Simulation summary

[PBEsol on HSE06 geometries] alpha-GaN, Cr incorporated on the Ga sublattice (Cr_Ga), charge 0, spin 3/2, about C1 symmetry, nucleus: Ga with 4 N at 1.92 to 1.95 Å, 3.23 Å from the atom with the most spin: ⁶⁹Ga quadrupole coupling constant = 2.43 MHz, Voronoi atomic spin population ρ = 0.019 electrons
[HSE] β-Ga2O3 (space group C2/m), Cr on Ga's site, charge +2, spin 1/2, on the Ga site with 4 O at a mean 1.84 Å, about Cs symmetry, nucleus: Ga with 6 O at 1.91 to 2.13 Å, 3.44 Å from the atom with the most spin, mean of 2 alike: ⁶⁹Ga quadrupole coupling constant = 19.0 MHz, nuclear quadrupole coupling asymmetry η = 0.74, Voronoi atomic spin population ρ = 0.004 electrons, atomic s spin population ρ_s (PAW sphere) = 0.002 electrons, p contribution to the site's PAW-sphere spin magnetisation = 0.002 electrons, integrated d spin density inside the atomic PAW sphere = 0.001 electrons
[HSE] InGaZnO4 (space group P2/m), Se incorporated on the O sublattice (Se_O), Ga and Zn ordered in rows, charge +3, spin 1/2, on the O site with 1 Ga and 3 In at a mean 2.15 Å, about C1 symmetry, nucleus: Ga with 4 O at 1.81 to 1.93 Å and 1 Se at 2.63 Å, 2.63 Å from the atom with the most spin (remark: this charge is never the stable one; the sign means little, as η is near 1): ⁶⁹Ga quadrupole coupling constant = 30.9 MHz, nuclear quadrupole coupling asymmetry η = 0.92